Computed values

formula & system & method & remark & mean nearest-neighbor cation–anion distance in cation layer 1 from the surface (two-face average) [Å] & mean nearest-neighbor cation–anion distance in cation layer 2 from the surface (two-face average) [Å] & mean nearest-neighbor cation–anion distance in cation layer 3 from the surface (two-face average) [Å] \\
\hline
a free-standing (001) film of 6 cation layers cut from tetragonal (P42/nmc) Hf0.5Zr0.5O2 & indexed on a 3.6 × 3.6 × 5.2 Å cell, Hf and Zr in alternate planes, with 1 × (O replaced by NH) on each face per 26 Å² cell & r2SCAN+rVV10 & not checked against measurements & 2.074 & 2.121 & 2.135 \\